DFT results

When C₅H₆N₂S₅ (space group P-1) is calculated with HSE12s, the mean electron mass is 1.30 m_e.

We ran GGA-PBEsol on LaYSn2Sb2O12 (space group P31m) (+2.25% biaxial strain in the (0001) plane, other dimensions held) and found that its mean electron mass is 0.47 m_e.

When Bi₂BaO₆ (space group P-31m) is calculated with TASK, the mean electron mass is 0.62 m_e.

We ran AM05 on Pd₃ZrSr₂Sb₄ (space group P-4m2) and found that its volume is 24 Å³/atom.

When AlCu₄Pt₂ (space group R3m) is calculated with r²SCAN, the volume is 13 Å³/atom.

We ran HSE on Sn₃In₅AuCo₃ (space group Cm) and found that its energy of formation is 0.1 eV/atom.

We ran MEAM (force field) on Pt₅Mo₃ (space group Pmm2) (+2.4% uniaxial strain along [100]) and found that its energy relative to the unstrained cell is 3.287 meV/atom and its uniaxial stress, positive in tension is 2.877 GPa.

When SrPt2SbGe (space group P4/nmm) is calculated with GGA-PBEsol, the density of states within about 0.2 eV of the Fermi level is 0.464 states/eV per atom.